DFT results

Q: What does DFT-LDA give for tetragonal Rh4PtGa5 (110) [P4/mmm, no. 123] (slab thickness = 8.3 Å) (remark: doubtful: it includes the strain energy of another functional's geometry)?
A: The surface energy γ is 1.74 J m⁻².

Task: estimate the r2SCAN meta-GGA result for orthorhombic Ta2Nb3Ru (010) [Cmmm, no. 65] (slab thickness = 13.6 Å).
Answer: surface energy γ 2.49 J m⁻²

Q: What does r2SCAN+SOC give for trigonal Pd2Ag7 (0001) [P-31m, no. 162] (slab thickness = 13.9 Å) (remark: doubtful: it includes the strain energy of another functional's geometry)?
A: The surface energy γ is 0.94 J m⁻².

Task: estimate the PET-OMat-S (machine-learned potential) result for rhombohedral Ca4Au2Ge (0001) [R-3m, no. 166] (slab thickness = 16.5 Å).
Answer: surface energy γ 0.38 J m⁻²

Task: estimate the r2SCAN+rVV10 result for the (110) surface of NaCuC2 [P4/mmm] (7.9 Å film) (remark: doubtful: it includes the strain energy of another functional's geometry).
Answer: surface energy γ 0.31 J m⁻²

Q: What does DFT-LDA give for the (010) surface of K2CdO2 [Pbcn] (6.1 Å film)?
A: The surface energy γ is 0.86 J m⁻².

Q: What does DFT (PBEsol) give for cubic CsBH4 (110) [F-43m, no. 216] (slab thickness = 12.8 Å)?
A: The surface energy γ is 0.18 J m⁻².

Task: estimate the WC result for monoclinic Zn2WO4 (001) [C2/c, no. 15] (slab thickness = 8.7 Å) (remark: doubtful: it includes the strain energy of another functional's geometry).
Answer: surface energy γ 0.97 J m⁻²

Q: What does HISS give for low-temperature orthorhombic NaCN (001) [Pmmn, no. 59] (slab thickness = 4.9 Å) (remark: doubtful: it includes the strain energy of another functional's geometry)?
A: The surface energy γ is 0.42 J m⁻².

Task: estimate the HSE06 hybrid DFT result for trigonal Zr3NbAl2C2 (11-20) [P3m1, no. 156] (slab thickness = 4.8 Å) (remark: doubtful: it includes the strain energy of another functional's geometry).
Answer: surface energy γ 2.30 J m⁻²

Q: What does HSE12s give for cubic ReAl12 (001) [Im-3, no. 204] (slab thickness = 7.5 Å) (remark: doubtful: it includes the strain energy of another functional's geometry)?
A: The surface energy γ is 1.26 J m⁻².

Task: estimate the DFT (PBEsol) result for the (110) surface of NpS [Fm-3m] (9.6 Å film).
Answer: surface energy γ 1.57 J m⁻²

Task: estimate the HSEsol result for tetragonal ordered Zr0.5Ti0.5O2 (110) [I41md, no. 109] (slab thickness = 4.7 Å) (remark: doubtful: it includes the strain energy of another functional's geometry).
Answer: surface energy γ 1.01 J m⁻²

Q: What does optPBE-vdW give for orthorhombic CaLaNiCu (110) [Amm2, no. 38] (slab thickness = 8.5 Å) (remark: doubtful: it includes the strain energy of another functional's geometry)?
A: The surface energy γ is 0.86 J m⁻².

Q: What does DFT (PBEsol) give for tetragonal CaMgLa2 (110) [P4mm, no. 99] (slab thickness = 7.8 Å)?
A: The surface energy γ is 0.73 J m⁻².

Q: What does HSE06 hybrid DFT give for monoclinic NaAsS2 (001) [C2/c, no. 15] (slab thickness = 11.0 Å)?
A: The surface energy γ is 0.09 J m⁻².